An O atom (bonded to 2 Ga and 2 Zn at 1.89 to 2.20 Å) in amorphous gallium zinc oxide with an atomic Ga:Zn ratio of 2:1 (defect-free quenched configuration #2) was studied in HSE06 on r2SCAN geometries (remark: such values missed their lab check; a learned potential made the glass), where its C_Q(¹⁷O) equals 2.95 MHz.
Within HSE06 on r2SCAN geometries, an O atom (bonded to 2 In, 1 Ga and 1 Zn; 3.78 Å from the defect) at interstitial H (charge -1; as a hydroxyl; nearest metals Zn at 2.4 Å, Zn at 2.5 Å, In at 2.6 Å, In at 2.6 Å and In at 3.1 Å) in amorphous phase of In-Ga-Zn-O with 5:1:6 cation stoichiometry (remark: such values missed their lab check; a learned potential made the glass; it may ionize in a larger cell; metals trap two of the electrons, and in HSE06 such forms are almost never as stable as charge +1; includes a lasting rearrangement of the glass) is found to have a C_Q(¹⁷O) of 3.98 MHz.
An O atom (bonded to 1 Ga and 3 Zn; 2.63 Å from the defect) at interstitial H (charge -1; as H on metal; nearest metals Ga at 1.6 Å, Zn at 2.0 Å, Ga at 2.7 Å, Ga at 2.8 Å and Zn at 3.0 Å) in amorphous InGaZnO4 (cooled at 3 K/ps) was studied in LAK on r2SCAN geometries (remark: such values missed their lab check; a learned potential made the glass; usually not the lowest form at this charge), where its C_Q(¹⁷O) equals 2.53 MHz.
Within r2SCAN, an O atom (bonded to 1 In, 1 Ga and 1 Zn; 3.17 Å from the defect) at an O vacancy (charge +2; the missing O was bonded to 2 In and 2 Zn; nearest metals Zn at 2.2 Å, Zn at 2.4 Å, In at 2.5 Å, In at 2.7 Å and Ga at 2.9 Å) in amorphous phase of In-Ga-Zn-O with 2:1:1 cation stoichiometry (remark: such values missed their lab check; a learned potential made the glass; includes a lasting rearrangement of the glass) is found to have a C_Q(¹⁷O) of 5.95 MHz and an asymmetry ηQ of the quadrupole coupling tensor of 0.58.